Simulation summary

TASK on r2SCAN+rVV10 geometries gives a shorted FeCAP made of (111)-oriented Pca21 Hf0.5Zr0.5O2 and Ru(0001) electrodes (6 cation planes thick, ordered alloy, hcp Ru strained to fit the film, abrupt single-domain model, polarization counted from cubic fluorite, with Nb in place of all the outermost cations and 1/2 O added for each outermost cation at its top interface, polarized away from the top interface) (remark: not checked against measurements) an electric field in the film perpendicular to the interfaces (positive in the polarisation direction) of 5.2 MV/cm.
r2SCAN+rVV10 predicts that a shorted capacitor of wurtzite Zn0.67Mg0.33O (0001) between Ir(111) electrodes (8 cation planes thick, ordered alloy with zigzag chains of the rarer cation, fcc Ir strained to fit the film, abrupt single-domain model) (remark: not checked against measurements; a band edge is near the Fermi level in r2SCAN+rVV10, so carriers may spill into the film) has an electric field in the film perpendicular to the interfaces (positive in the polarisation direction) of 5.1 MV/cm.
LDA on r2SCAN+rVV10 geometries predicts that a zero-bias junction of FE Hf0.5Zr0.5O2(001) (Pca2_1) with Ti-terminated TiN(111) on both sides (8 cation planes thick, ordered alloy, rock-salt TiN strained to fit the film, abrupt single-domain model, polarization counted from cubic fluorite, with 1/6 O removed for each outermost cation at its top interface, polarized toward the top interface) (remark: not checked against measurements; a band edge is near the Fermi level in r2SCAN+rVV10, so carriers may spill into the film) has an electric field in the film perpendicular to the interfaces (positive in the polarisation direction) of -2.3 MV/cm.
r2SCAN+rVV10 predicts that the Ir(001)/P4mm-BaTiO3(001)/Ir(001) junction in short circuit (16 cation planes thick, ending in TiO2 below and BaO above, fcc Ir strained to fit the film, abrupt single-domain model, polarized toward the top interface) (remark: not checked against measurements) has an electric field in the film perpendicular to the interfaces (positive in the polarisation direction) of 1.8 MV/cm.
r2SCAN+rVV10 predicts that a zero-bias junction of FE Hf0.5Zr0.5O2(001) (Pca2_1) with Ta-terminated TaN(111) on both sides (6 cation layers, ordered alloy, rock-salt TaN strained to match the film, abrupt interfaces, single domain, polarization referenced to cubic fluorite) (remark: not checked against measurements; the film is so thin that its interfaces distort its middle; an electrode reconstructed) has an electric field in the film perpendicular to the interfaces (positive in the polarisation direction) of 4.7 MV/cm.
LDA on r2SCAN+rVV10 geometries gives a short-circuited Rh(001)/wurtzite AlN(0001)/Rh(001) capacitor (8 cation planes in the film, lattice mismatch taken up by straining the fcc rhodium, sharp-interface monodomain model) (remark: not checked against measurements) an electric field in the film perpendicular to the interfaces (positive in the polarisation direction) of -0.5 MV/cm.
LDA on r2SCAN+rVV10 geometries predicts that a shorted capacitor of tetragonal (P4mm) PbTiO3 (001) between Ag(001) electrodes (17 cation planes thick, ending in PbO, fcc Ag strained to fit the film, abrupt single-domain model) (remark: not checked against measurements; the electrode is strained by up to 5.0%; sensitive to the k-mesh; a band edge is near the Fermi level in r2SCAN+rVV10, so carriers may spill into the film) has an electric field in the film perpendicular to the interfaces (positive in the polarisation direction) of -4.1 MV/cm.
r2SCAN+rVV10 gives a wurtzite-type Al0.67Sc0.33N(0001) capacitor with Ti-terminated TiN(111) electrodes at zero bias (12 cation layers thick, ordered alloy with minority cations in zigzag chains, rock-salt TiN strained to match the film, abrupt interfaces, single domain) (remark: not checked against measurements; the electrode is strained by up to 5.6%) an electric field in the film perpendicular to the interfaces (positive in the polarisation direction) of 3.9 MV/cm.